Computed values

SnTiS4 (Imma) by RPBE (remark: doubtful: it includes the strain energy of another functional's geometry) → formation energy -0.65 eV per atom
Ta3CN2 (Amm2), (010) surface, 13.5 Å film by r2SCAN → surface energy 3.61 J/m²
delafossite LaCuO2 (R-3m), (11-20) surface, 7.7 Å film by HSE06 → calculated smallest direct gap 3.524 eV
MgSiO3 (C2/m) by PBEsol → lattice constant a 10.69 Å, lattice constant b 2.800 Å, lattice constant c 6.336 Å, β of the conventional cell 104.8 °
SnScSe2I (I-4m2) by BLYP → calculated band gap 0.80 eV
SnHfO4 (010) (P21/m), 3.5 Å film by PBEsol → electron affinity 5.05 eV
Ni3Co2Fe3 (Pm) by PBEsol → net magnetic moment 1.54 μB per atom
Ge2HfSiN4O2 (P1) by PBE → calculated band gap 3.13 eV
ordered Mg0.25Cd0.75O (P-43m) by SevenNet-l3i5+D3(BJ) (machine-learned potential) → energy of mixing from CdO and MgO in the F-43m structure 6.867 meV/atom
Si3GeSn2 (100) (Imm2), 4.1 Å film, hydrogen-capped by LDA (remark: doubtful: it includes the strain energy of another functional's geometry) → surface energy relative to the bulk and H2 molecules 0.213 J/m²
Ti2HfSi3C6 (P31m), Vac_Si⁰, 36-atom cell, from the pure elements by r²SCAN+rVV10 (remark: doubtful: it includes the strain energy of another functional's geometry) → formation energy 7.39 eV
pyrite-type PdSe2 (010), 6.3 Å film by PBEsol (remark: doubtful: it includes the strain energy of another functional's geometry) → surface energy 0.48 J/m²
Fe2O3 (R-3c), (0001) surface, 4.4 Å film by r²SCAN+rVV10 → density of states within about 0.2 eV of the Fermi level 0.796 states/eV per atom, spin polarisation near the Fermi level -19.36 %, largest spin moment on one atom 3.522 μB
Ir3Ge7-type Mo3Sb7, Sn_Sb (7-fold site), 1 in 28 by MACE-MPA-0 (machine-learned potential) → substitution energy 0.14 eV
ordered Hf0.2Zr0.8N (C2/m), C_N (site 2 of 3), 1 in 15 by MACE-MPA-0 (machine-learned potential) → substitution energy 1.20 eV
Ta2O5 (010) (Pmmn), 19.5 Å film by HSE06@PBE → calculated band gap 2.85 eV [measured: Ta2O5 (phase not stated): band gap = 4.0 eV (n-type)]
Co (Fm-3m), (111) surface, 14.2 Å film by PBE → mean distance to the nearest neighbour 2.460 Å, distance between the film's outermost nuclei 12.13 Å, shortest distance between two atoms 2.440 Å
AlOCl (Pmmn), 2D form, 3 layers by LDA → ionization potential 7.89 eV
SnGe4STe4 (Cm), (010) surface, 4.2 Å film by PBE → surface energy 0.16 J/m²
Mo2Ti2CN3 (100) (Imm2), 7.2 Å film by r2SCAN → work function 3.67 eV
rucklidgeite (PbBi2Te4) (R-3m), neutral H interstitial, 28-atom cell, from the pure elements by rVV10 → formation energy 1.22 eV
GeSb2S4 (R3m), P_S (site 3 of 4), 1 in 16 by rev-vdW-DF2 → lattice constant a 3.847 Å, lattice constant c 37.33 Å, mean distance from the doped site to its 6 nearest neighbours 2.834 Å, change in volume per atom -1.689 %
Ga2Zr3 (100) (P4/mbm), 10.9 Å film by PBEsol → surface energy 2.20 J/m²
wurtzite AlN (P63mc), (11-20) surface, 6.2 Å film by PBEsol → surface energy 2.41 J/m²
ordered In0.5Ga0.5Se (P-3m1), Si_Ga, under -1.2% of biaxial strain in the (0001) plane, 1 in 8 by PBE+D4 (remark: doubtful) → calculated widest gap near the Fermi level 0.392 eV
B3N2P (P3m1), O_N (site 1 of 2), 25% O by PBE → density of states within about 0.4 eV of the Fermi level 0.065 states/eV per atom
SnPbI6 (R3), 2D form, 1 layer by MACE-MPA-0+D3(BJ) (machine-learned potential) → cleavage energy 0.19 J/m²
wurtzite MgTe (11-20), 16.0 Å film by r2SCAN → calculated smallest direct gap 3.284 eV [measured: bulk MgTe (β, wurtzite, P63mc): band gap = 3.49 eV (direct)]
MgS, film with its surfaces parallel to the (001) planes, about 10 Å thick by PBEsol → ionization potential 5.59 eV
Pu2C3-type La2C3, Vac_La⁰, 40-atom cell, La-rich by PBE → formation energy 1.92 eV
TaNb4Ru5 (C2/m), (100) surface, 19.9 Å film by r2SCAN → work function 3.96 eV
rocksalt TiN (110) (Fm-3m), 10.5 Å film by PBE → density of states within about 0.2 eV of the Fermi level 0.471 states/eV per atom